Ta-doped ZnO (P63mc, 1.39% of Zn sites substituted, 5.9×10²⁰ cm⁻³), neutral dopants in a periodic supercell, lattice constants fixed at the undoped r2SCAN values, 3m site symmetry, without SOC | DFT-r2SCAN (remark: not checked against measurements; another form is close in energy, and other methods may prefer it; one dopant per cell can't show mixed charge states) | number of free electrons per dopant atom: 1
bare (001)-oriented monoclinic ZrO2 surface, ordered monolayer of the carboxylic acid C11H5F17O2 (R-COOH → RCOO* + H*, R = 1H,1H,2H,2H-perfluorodecyl, H* on a surface anion), 1.86 × 10¹⁴ molecules/cm², 1 per cell | rev-vdW-DF2 (remark: includes a rearrangement of the surface) | gauche defect count of the molecular tails: 0 per cell | average number of bonds formed with the substrate: 2 per molecule | mean bond length between adsorbate O and surface Zr: 2.22 Å
gaseous WCl5(OtBu)⁻, doublet, anion of: (tert-butoxo)pentachlorotungsten | ωB97X-D3(BJ) | min. W-Cl distance (centre to ligand): 2.330 Å | maximum W–Cl distance (central atom to ligand): 2.395 Å | distance between W and O: 1.799 Å | smallest Cl–W–Cl valence angle: 87 deg | maximum bond angle θ(Cl-W-Cl): 178 deg | smallest chlorine–tungsten–oxygen angle: 88 deg
GaN in P63mc, B on Ga's site at the threading screw (c-type) dislocation, Burgers vector [0001], line along [0001], lowest core structure found, one defect per 10.4 Å of line | HSE06 on r²SCAN geometries (remark: the same calculation in r2SCAN missed its lab check in Si; the core shifts or is rebuilt, so it depends on the defects' spacing) | defect–dislocation binding energy at midgap EF, q = +2 at the core and q = 0 in the bulk, positive for attraction: 2.58 eV | segregation energy to the dislocation for charge state 0, sign chosen so that positive means attraction: 2.11 eV
initially bare CoSi2(111), ending in a Si-Co-Si trilayer, after adsorbing 16.4 O per nm², 1.10 nm² cell | RPBE//r²SCAN+rVV10 (remark: a rebuilt layer, which a real surface needn't reach; the slab may be too thin) | electronic work function: 5.14 eV | work function shift with respect to the unmodified surface: 0.09 eV
bare AlAs (001) slab with a c(4×4)β surface reconstruction, reaction Ga(C2H5)3(g) → Ga(C2H5)2* + C2H5* (dissociative adsorption) at the two atoms of one dimer (bare As and bare As), for the centre dimer of a block in a cell of 1.28 nm² | r²SCAN+rVV10 (remark: other bonds change too) | ΔZPE of reaction (separated reactants → product): 0.03 eV
CCHCH2CHCCHCH2CO adsorbate on Pt(111) | optB88-vdW//rev-vdW-DF2 (remark: the same calculation in rev-vdW-DF2 missed its lab check) | E_form (ref. CH4(g), H2O(g), H2(g)): 7.57 eV
M-phase (P21/c) Hf0.5Zr0.5O2 (-111) film with 5 layers of metal ions and vacuum on both sides, Hf and Zr on alternate atomic planes, top and bottom surfaces each with 4 O exchanged for 4 NH per 44 Å² cell | one-shot HSE06 on r²SCAN+rVV10 orbitals and geometries (remark: not checked against measurements; sensitive to the arrangement of H; the k-mesh can miss a band edge) | energy from the valence band maximum to the vacuum level (average of both surfaces): 5.34 eV | E_vac − E_CBM averaged over both faces: 0.76 eV
α-In2Se3-type monolayer Ga2SSe2 (S-Ga-Se-Ga-Se, bottom to top), relaxed from a polar start, tetrahedral metal below and octahedral metal above | DFT-PBEsol (remark: not checked against measurements) | valence band edge Ev relative to the vacuum above the top surface: -5.865 eV | conduction-band minimum (CBM) measured from the upper-surface vacuum level: -5.191 eV
amorphous HfO2 surface at a coverage of 6.7 OH per nm², O atom (bonded to S, and to Hf of the surface) of intact adsorbed SOCl2, surface coverage 0.84 nm⁻² | PBEsol ΔSCF on r²SCAN+rVV10 geometries (remark: its lab check passed, but had no case like this; one small patch, and a learned potential made the glass; at best metastable, as a reacted form is lower) | O 1s binding energy (referenced to the vacuum level of the adsorbate-free surface, calibrated to one measured line): 537.42 eV | ΔEB(O 1s) relative to the substrate line: 2.91 eV
a-In–Ga–Zn–O with cation ratio In:Ga:Zn = 4:1:1, O atom (neighbours Zn at 1.90 Å (which has 3 O), In at 2.11 Å (5 O), In at 2.14 Å (6 O), In at 2.46 Å (6 O); 2.28 Å from the defect) at an O vacancy (charge +2; the missing O was bonded to 2 In and 1 Zn; nearest metals In at 2.3 Å, Zn at 2.4 Å, In at 2.6 Å, Zn at 2.9 Å and In at 3.1 Å) | LAK ΔSCF on r²SCAN geometries (remark: not checked against measurements; a learned potential made the glass; without the cell's charged background, about 0.2 eV higher per unit of positive charge) | O 1s core-level binding energy shift relative to the O average in the defect-free film: 0.09 eV
zinc-blende gallium arsenide, O_As-Ga_As, charge 0, spin 1/2, about C1 symmetry, nucleus: Ga with 3 As at 2.44 to 2.49 Å and 1 Ga at 2.50 Å, 2.5 Å from the atom with the most spin | DFT-HSE06 (remark: the isotropic part lacks core polarization) | Fermi contact term for ⁶⁹Ga: 468 MHz | anisotropic part (A∥ − a_iso)/2 of the ⁶⁹Ga hyperfine interaction: 60.0 MHz
β-Ga2O3 in C2/m, Ti on Ga's site, charge 0, spin 1/2, on the Ga site with 6 O at a mean 2.00 Å, about Cs symmetry, nucleus: Ga with 4 O at 1.83 to 1.87 Å, 3.32 Å from the atom with the most spin | DFT-HSE06 | ⁶⁹Ga quadrupolar coupling constant CQ: 15.8 MHz | EFG asymmetry (Vxx − Vyy)/Vzz: 0.49 | atomic spin population (Voronoi partitioning): 0.000 electrons
diamond cubic silicon in Fd-3m, Sb_Si-Pt_Si, global-minimum configuration found for each charge state | DD-r²SCAN (remark: the spin is unsure) | lowest eigenvalue of the elastic dipole tensor in charge state 0 (positive for lattice expansion): -1.5 eV | second-largest principal component of the elastic dipole tensor for charge state 0 (positive if the defect expands the lattice): 6.1 eV | highest principal component of the elastic dipole tensor, P_max (charge state 0, positive for expansion of the host): 14.8 eV
free-standing 1T-PtSe2 monolayer with Hf at the Pt site | DFT-HSE06 (remark: such sites, shapes and spins missed their lab check) | μ_spin, net, at charge +1: 1 μ_B | shortest Hf–Se interatomic distance at charge +1: 2.62 Å | net atomic charge of Hf from Bader analysis, charge state +1: 2.12 e | μ_spin, net, at charge 0: 0.0 μ_B | shortest Hf–Se interatomic distance at charge 0: 2.62 Å | net atomic charge of Hf from Bader analysis, charge state 0: 2.15 e
V_O in amorphous In-Ta-O (In:Ta = 5:1 at. ratio), electron chemical potential at the CBM, 10 sampled sites that can bind excess electrons | HSE06 (relaxed in HSE06) (remark: a learned potential made the glass; not checked against measurements; single trapped electrons weren't searched, and may be lower in hybrids) | share of sites most stable in charge state +2: 70 % | share of sites most stable in charge state 0: 30 %
In-Zn-O in the amorphous phase (In:Zn at. ratio 1:2), O atom (bonded to 1 In and 3 Zn at 1.94 to 2.22 Å), pristine structure from quench run 7 | r²SCAN with semicore states (remark: such values missed their lab check; a learned potential made the glass) | ¹⁷O QCC (C_Q): 3.86 MHz
scission of SiH3CH3* into CH3* and SiH3* on Si-terminated WSi2 (112) in its tetragonal form, precovered with 4.0 N(CH3)2 per nm², A = 1.24 nm² | harmonic transition-state theory on RPBE//rev-vdW-DF2 (remark: the barrier may be too low, as DFT didn't follow the whole path) | base-10 logarithm of the per-site reverse rate constant in s⁻¹ at 300 °C and unit coverages: -1.1 | log10 γ (reaction probability per gas-phase collision with the surface, no blocking by the layer, 300 °C): -22.7
In-Ga-O in the amorphous phase (In:Ga at. ratio 2:1), O atom (bonded to 1 In and 2 Ga; 2.22 Å from the defect) at interstitial H (charge -1; as H on metal; nearest metals In at 1.8 Å, In at 2.0 Å, Ga at 2.4 Å, Ga at 3.3 Å and Ga at 3.6 Å) | LAK on r²SCAN geometries (remark: such values missed their lab check; a learned potential made the glass; usually not the lowest form at this charge) | ¹⁷O QCC (C_Q): 4.42 MHz
(0001)-oriented wurtzite Zn0.67Mg0.33O between short-circuited carbon-terminated TiC(111) electrodes, 8-cation-layer film, minority cations ordered in zigzag chains, rocksalt TiC electrodes strained to the film lattice, monodomain | r²SCAN+rVV10 (remark: this method missed its lab check; the electrode is strained by up to 6.1%; an electrode reconstructed; an interface reacted; includes any change in the interface's bonding) | ΔΦB for electrons (P away from electrode − P toward electrode): 1.18 eV | effective charge-screening length l_eff: 0.068 Å
BN in F-43m, Sb migration by the interstitial mechanism, path: the lowest for long-range travel, charge +3 | DFT-HSE06 (remark: depends on the cell's size; a rival form or path lies close; not checked against measurements) | ΔP_min, lowest principal value of the transition-state elastic dipole tensor less the orientational average of the ground-state one (P > 0 for expansion): -10.6 eV | ΔP2 (ΔP1 ≤ ΔP2 ≤ ΔP3), principal values of the saddle-point elastic dipole minus the orientation-averaged ground-state dipole, positive = expansive: 8.8 eV | largest eigenvalue of ΔPij = Pij(saddle) − ⟨Pij(ground state)⟩ averaged over orientations (positive for lattice expansion): 48.5 eV
AlN (P63mc) with Bi on 2.78% of the N sites (1.3×10²¹ cm⁻³), periodic array of neutral dopants, at the undoped r2SCAN lattice, no spin-orbit coupling | TASK on r²SCAN geometries (remark: not checked against measurements; other states lie between the host-like edges) | calculated E_LUMO − E_HOMO of the doped cell over the sampled k-points: 3.430 eV
amorphous Al2O3 surface at a coverage of 7.2 OH per nm², O atom (bonded to H and P; donating an H bond to O) of intact adsorbed BuPO3H2, surface coverage 0.45 nm⁻² | r²SCAN+rVV10 (remark: one small patch, and a learned potential made the glass; the surface is metastable, as it has a lower form) | d_O-H: 1.08 Å | d_O-P: 1.53 Å | hydrogen-bond distance from the donated H to the O acceptor: 1.42 Å | height z (z = 0 at the top heavy atom of the adsorbate-free surface): 1.4 Å
rutile TiO2 in P42/mnm, Ir on Ti's site, net spin 2 μB at charge +1 and 1 μB at charge 0 | HISS (remark: depends on the cell's size; the host also self-traps holes; such values missed their lab check) | full width at half maximum of the emission band at 0 K for hole capture at charge 0: 0.56 eV